With PBEsol, we obtain for the (001) surface of TiCu2 (Cmcm) (8.7 Å film) a calculated band gap E_g of 0.00 eV.

With r2SCAN, we obtain for BiGe₂SbSe₅ (#8) a calculated band gap E_g of 0.24 eV.